Computed values

| formula | symmetry | system | theory | result |
|---|---|---|---|---|
| CoAl3 | #123 | (001) in-plane biaxial strain of +1.6% | LDA | lowest zone-centre optic mode frequency (negative when imaginary) 98.89 cm-1 |
| RuTiAl2 | #225 | - | GGA-PBEsol | lowest zone-centre optic mode frequency (negative when imaginary) 145.7 cm-1 |
| Ba10InAl10Sb | #25 | - | MACE-MPA-0 (machine-learned potential) | lowest zone-centre optic mode frequency (negative when imaginary) 32.97 cm-1 |
| Sb2Se2Te | R-3m | +2% biaxial strain in the (0001) plane | PBE+D3 | lowest zone-centre optic mode frequency (negative when imaginary) 54.19 cm-1 |
| Li2TiWO6 | #146 | - | MACE-MPA-0 (machine-learned potential) | lowest zone-centre optic mode frequency (negative when imaginary) 141.9 cm-1 |
| Co7Pd3 | #156 | - | PET-OMat-S (machine-learned potential) | lowest zone-centre optic mode frequency (negative when imaginary) 41.33 cm-1 |
| ordered Sn0.125Si0.875C | #6 | - | GGA-PBE | lowest zone-centre optic mode frequency (negative when imaginary) 120.8 cm-1; average ε_∞ 7.510; static refractive index n(0) averaged over directions 2.740 |
| LiCdP | #216 | using the LiZnP cell parameters | GGA-PBEsol | lowest zone-centre optic mode frequency (negative when imaginary) 286.9 cm-1; average ε_∞ 9.925; static refractive index n(0) averaged over directions 3.150; linear birefringence (e-ray index minus o-ray index) 0.000 |
| In2AlPSb2 | I-4m2 | - | PET-MAD-S 1.6 (machine-learned potential) | lowest zone-centre optic mode frequency (negative when imaginary) 50.33 cm-1 |
| ordered InSb0.5P0.5 | #115 | using the In2AsP cell parameters | GGA-PBE | lowest zone-centre optic mode frequency (negative when imaginary) 28.42 cm-1 |
| SiS2 | #14 | - | PET-OMAD-S+D3(BJ) (machine-learned potential) | lowest zone-centre optic mode frequency (negative when imaginary) 88.33 cm-1 |
| KCaI3 | #127 | - | PET-MAD-S 1.6 (machine-learned potential) | lowest zone-centre optic mode frequency (negative when imaginary) -38.16 cm-1 |
| Ba6SnSiO10 | #121 | - | rigid-ion Morse (force field) | lowest zone-centre optic mode frequency (negative when imaginary) 57.14 cm-1 |
| Sn2PbSi | #160 | - | PET-OMAD-S (machine-learned potential) | lowest zone-centre optic mode frequency (negative when imaginary) 30.09 cm-1 |
| NbVC | P3m1 | - | PET-OMat-S (machine-learned potential) | lowest zone-centre optic mode frequency (negative when imaginary) 183.9 cm-1 |
| ScAlO3 | #161 | ε_[0001] = -2.4%, uniaxial | GGA-PBEsol | lowest zone-centre optic mode frequency (negative when imaginary) 236.6 cm-1; average ε_∞ 4.289; static refractive index n(0) averaged over directions 2.071; linear birefringence (e-ray index minus o-ray index) -0.079 |